Computed values

1. β-Si3N4(0001) surface terminated with 6.0 NH2 and 6.0 NH per nm², band of the antisymmetric Si-N stretch of NH bonded to two Si (one mode per cell) at the reacting site before the step Ru(dmbd)(CO)3 → Ru(dmbd)(CO)2* + CO (dmbd = 2,3-dimethylbutadiene), 1.5 nm² per periodic cell: GGA-PBEsol (remark: not checked against measurements; less sure, as it couples to atoms that were held) infrared intensity (per cell, field normal to the surface) 3.1 km/mol
2. InSb, Nb atom occupying an In lattice site: r2SCAN+rVV10 distance from the Nb atom to its nearest neighbour, Sb (charge +1) 2.74 Å, displacement of the Nb atom from the lattice site (charge +1) 0.11 Å, distance from the Nb atom to its nearest neighbour, Sb (charge 0) 2.76 Å, displacement of the Nb atom from the lattice site (charge 0) 0.09 Å
3. SiO2 (amorphous, surface OH: 4.1 nm⁻²), band of the bend of OH bonded to Si (mixed with the Si-O stretch of OH bonded to Si; 3 modes per cell) at the reacting site after the step O-H* + O-HfBr3* → (O)2HfBr2* + HBr (earlier: HfBr4 binds at O-H and loses Br as HBr), 1.5 nm² per periodic cell: r2SCAN+rVV10 (remark: such values missed their lab check in r2SCAN+rVV10; one small patch, and a learned potential made the glass; the product may have lower forms; less sure, as it couples to atoms that were held) harmonic wavenumber of the band's lowest mode 857 cm-1, harmonic wavenumber of the band's highest mode 899 cm-1, harmonic wavenumber (as seen by a field normal to the surface) 867 cm-1, harmonic wavenumber (as seen by a field parallel to the surface) 884 cm-1
4. amorphous Ga2O3, O atom (neighbours Ga at 1.86 Å (which has 4 O), Ga at 1.90 Å (5 O), Ga at 2.02 Å (6 O)), defect-free, quenched sample 8, 1 eV broadening, energy scale calibrated to ZnO's measured peak: r2SCAN with half a core hole (remark: not checked against measurements; a learned potential made the glass) peak cross-section of the O K-edge absorption (1st of 3 peaks) 1.03 Mb, peak cross-section of the O K-edge absorption (2nd of 3 peaks) 1.48 Mb, peak cross-section of the O K-edge absorption (3rd of 3 peaks) 0.43 Mb
5. bare α-Al2O3(0001), reaction SiCl4 → SiCl3* + Cl* (dissociative adsorption), A_cell = 1.37 nm²: r2SCAN+rVV10 (remark: charges from the smooth valence density) total Bader charge of the atoms that came from the gas (at the transition state) -0.09 e, total Bader charge of the atoms that came from the gas (with the products adsorbed) -0.07 e
6. gaseous PtCl2(cod), name: dichloro(1,5-cyclooctadiene)platinum: binary-encounter-Bethe (BEB) theory on Hartree-Fock orbitals with an ωB97M-V threshold (remark: not checked against measurements) total electron-impact ionization cross section at 70 eV 29.8 Å², total electron-impact ionization cross section at 100 eV 29.1 Å², total electron-impact ionization cross section at 200 eV 23.2 Å², total electron-impact ionization cross section at 500 eV 13.6 Å², total electron-impact ionization cross section at 1000 eV 8.27 Å²
7. gaseous SiOF2, name: difluorooxosilicon: binary-encounter-Bethe (BEB) theory on G0W0 levels//ωB97X-D3(BJ) (remark: not checked against measurements) electron energy at the peak of the ionization cross section 102 eV
8. one N atom on free-standing monolayer 1H-MoS2 with O in place of one S of the upper face, landing position, incidence from above: r2SCAN+rVV10 harmonic wavenumber of the guest with the sheet held still (highest mode) 840 cm-1, harmonic wavenumber of the guest with the sheet held still (2nd highest mode) 196 cm-1, harmonic wavenumber of the guest with the sheet held still (3rd highest mode) 142 cm-1